Simulation summary

Q: What does r2SCAN+rVV10 give for a gain peak (mostly the antisymmetric Si-O stretch of O bonded to two Si) in the infrared difference spectrum (after less before, reacting groups only, field normal to the surface, 20 cm-1 line width) of the step O-SiHCl2* + H2O → O-SiHCl(OH)* + HCl (earlier: SiHCl3 binds at O-H and loses Cl as HCl) on amorphous SiO2 with 4.1 OH per nm² (1.5 nm² cell) (remark: not checked against measurements; one small patch, and a learned potential made the glass; the product may have lower forms)?
A: The infrared intensity gained (per cell, as that of one line of the same height) is 230 km/mol.

Task: estimate the r2SCAN ΔSCF result for an In atom (neighbours O at 2.08, 2.08, 2.16, 2.19 and 2.22 Å; nearest metal In at 3.07 Å) in amorphous indium gallium zinc oxide with an atomic ratio of In:Ga:Zn = 4:2:3 (pristine structure from quench run 1) (remark: not checked against measurements; a learned potential made the glass).
Answer: core-level In 3d binding-energy shift (relative to its element's mean in the defect-free film) 0.22 eV

Q: What does HSE06 ΔSCF on r2SCAN+rVV10 geometries give for an O atom (bonded to H and C, and to Al of the surface) of intact adsorbed tBuOH on amorphous Al2O3 surface with OH at an areal density of 7.2 nm⁻² (adsorption density 0.90 nm⁻²) (remark: one small patch, and a learned potential made the glass; the surface is metastable, as it has a lower form)?
A: The core-level O 1s binding energy (from the vacuum level of the adsorbate-free surface, calibrated to one measured line) is 539.29 eV and the core-level O 1s binding-energy shift (relative to the substrate's own line) is 3.30 eV.

Q: What does ωB97M-V//ωB97X-D3(BJ) give for the fragmentation pathway [HCOOH]⁺ → HOCO + [H]⁺ (gas phase) (parent molecule: formic acid) (remark: not checked against measurements)?
A: The dissociation energy at 0 K is 6.56 eV.

Task: estimate the DFT (r2SCAN) result for wurtzite-structure AlN with 8.33% of its cation sites occupied by In ((0001) film, +1% epitaxial strain, one Al44In4N48 SQS supercell) (remark: not checked against measurements).
Answer: longitudinal sound speed along c at open circuit 10.09 km/s

Task: estimate the r2SCAN+rVV10 result for the reaction Ru(tmm)(CO)3 → C7H5O3Ru* + H* (by C-H scission; Ru(tmm)(CO)3 = tricarbonyl(trimethylenemethane)ruthenium) at a full inhibitor layer of 1,3-dimethylimidazol-2-ylidene (bound by IMe → C5H7N2* + ½ H2; 3.8 per nm²) on bare Ru(0001) (1.57 nm² cell) (remark: not checked against measurements; from a constrained structure, not a true saddle).
Answer: transition-state energy (relative to the separated reactants) 3.58 eV, activation barrier (from the adsorbed state) 4.12 eV and shift of the transition-state energy by the inhibitor (inhibited less uninhibited surface, each at its best site) 7.21 eV

Task: estimate the HSE06 + Boltzmann transport with a constant mean free path result for rock-salt NbC (Fm-3m) (r2SCAN structure) (remark: not checked against measurements).
Answer: transverse orbital magnetoresistance Δρ/ρ (averaged over three axes, with field times mean free path at 100 T nm) 0.25 %, transverse orbital magnetoresistance Δρ/ρ (averaged over three axes, with field times mean free path at 1000 T nm) 11 %, longitudinal orbital magnetoresistance Δρ/ρ (averaged over three axes, with field times mean free path at 100 T nm) 0.091 % and longitudinal orbital magnetoresistance Δρ/ρ (averaged over three axes, with field times mean free path at 1000 T nm) 2.9 %

Q: What does r2SCAN+rVV10 give for wurtzite AlN with Ca on 16.7% of the cation sites and Si on 16.7% of the cation sites ((0001) film at +1% biaxial strain, one quasi-random Al32Ca8Si8N48 cell, single domain) (remark: not checked against measurements)?
A: The elastic constant C11 is 300 GPa, the elastic constant C12 is 119 GPa, the elastic constant C13 is 100 GPa, the elastic constant C33 is 282 GPa and the elastic constant C44 is 96 GPa.

Task: estimate the r2SCAN with a full core hole result for an O atom (neighbours In at 2.07 Å (which has 5 O), In at 2.16 Å (6 O), In at 2.20 Å (6 O)) in amorphous indium gallium zinc oxide with an atomic ratio of In:Ga:Zn = 5:1:6 (defect-free, melt-quenched sample 2, broadened by 1 eV, energy scale aligned to the experimental peak of ZnO) (remark: such values missed their lab check; a learned potential made the glass).
Answer: onset of the O K-edge absorption (where the cross-section reaches 0.25 Mb) 531.30 eV, centroid of the O K-edge absorption (over 528 to 548 eV) 537.97 eV, peak energy of the O K-edge absorption (1st of 4 peaks) 533.1 eV, peak energy of the O K-edge absorption (2nd of 4 peaks) 534.5 eV, peak energy of the O K-edge absorption (3rd of 4 peaks) 538.9 eV and peak energy of the O K-edge absorption (4th of 4 peaks) 544.4 eV

Q: What does hybrid DFT (HSE06) give for Ca and Sn co-doped wurtzite GaN (8.33% and 8.33% of cation sites, respectively) (fully relaxed, single Ga40Ca4Sn4N48 SQS, single domain) (remark: not checked against measurements)?
A: The piezoelectric constant e33 is 1.01 C/m², the piezoelectric constant e31 is -0.44 C/m², the piezoelectric constant e15 is -0.33 C/m² and the piezoelectric constant e31,f of a clamped film is -0.76 C/m².

Q: What does transition-state theory on HSE06-D3(BJ)//r2SCAN+rVV10 give for the reaction O-[C6H15Si]* + HfCp(NMe2)3 → O-Hf(C5H5)(NMe2)2* + [C6H15Si]NMe2 (HfCp(NMe2)3 = (cyclopentadienyl)tris(dimethylamido)hafnium) at a full inhibitor layer of butyl(dimethylamino)dimethylsilane (bound by SiMe2(nBu)(NMe2) + H* → SiC6H15* + C2H7N; 2.5 per nm²) on amorphous HfO2 with 6.7 OH per nm² (1.19 nm² cell, gas at 10 Pa) (remark: not checked against measurements; from a constrained structure, not a true saddle; one patch of a glass that a learned potential made; the final products' energy is unknown; with estimated vibrations)?
A: The log10 of the net rate per site in s⁻¹, ignoring competing reactions (150 °C) is -52.0, the log10 of the net rate per site in s⁻¹, ignoring competing reactions (250 °C) is -43.4 and the log10 of the net rate per site in s⁻¹, ignoring competing reactions (350 °C) is -37.6.

Q: What does rev-vdW-DF2 give for an ordered monolayer of the alcohol C18H38O (R-OH → RO* + H*, R = octadecyl, H* on a surface anion) on clean anatase TiO2(101) surface (2.58 molecules per square nanometre, with 1 in the computational cell) (remark: this kind of calculation missed its lab check; such changes were mostly too negative; protons moved, so the layer isn't quite the equation's product)?
A: The change in work function on coating (the step in the vacuum level, with no band bending) is -1.32 eV.

Task: estimate the transition-state theory on ωB97M-V//r2SCAN+rVV10 result for the reaction N-H* + HfCl4 → N-HfCl3* + HCl at a full inhibitor layer of benzoic acid (bound by PhCOOH + NH2* → C7H5O2* + NH3; 4.3 per nm²) on amorphous Si3N4 surface with 4.3 NH2 nm⁻² and 4.3 NH nm⁻² (1.16 nm² supercell, gas pressure 10 Pa) (remark: not checked against measurements; from a constrained structure, not a true saddle; its edge-sharing tetrahedra may be unusually reactive; one patch of a glass that a learned potential made; the slab has a lower form; with estimated vibrations).
Answer: log10 of the rate constant of the reaction from the adsorbed state in s⁻¹ (250 °C) -17.2

Task: estimate the ωB97M-V//ωB97X-D3(BJ) result for AsO⁺ formation from gas-phase AsOCl (e⁻ + AsOCl → AsO⁺ + Cl + 2e⁻) (remark: not checked against measurements).
Answer: thermochemical threshold energy at 0 K 11.77 eV

Task: estimate the RPBE//rev-vdW-DF2 result for MoOCl3 bound to the silicon-terminated (10-11) face of hexagonal-phase MoSi2 (remark: the same calculation in rev-vdW-DF2 missed its lab check; some starts fell apart, so it may be short-lived).
Answer: adsorption energy (negative if bound) -1.33 eV and formation energy (against Mo(s), HCl(g), H2O(g) and H2(g)) -1.98 eV

Q: What does r2SCAN with semicore states give for an In atom (bonded to 5 O at 2.03 to 2.20 Å) in low-density amorphous structure of InGaZnO4 at 4.75 grams per cubic centimetre (pristine structure from quench run 2) (remark: such values missed their lab check, which had only other elements; a learned potential made the glass)?
A: The quadrupole coupling C_Q of ¹¹⁵In is -293 MHz.